Calculated properties

DFT-r2SCAN gives Mg5Pt6Tl (#129) a mean atomic volume of 16.8 Å³ per atom.
r2SCAN+rVV10 predicts that BiMgTeI3 (P3m1) has a calculated electronic band gap of 1.92 eV.
DFT-r2SCAN gives Na9Ir8O24 (#2) an enthalpy of formation of -1.20 eV/atom.
r2SCAN+rVV10 predicts that Ba4IrO6 (#167) has a mean atomic volume of 17.1 Å³ per atom.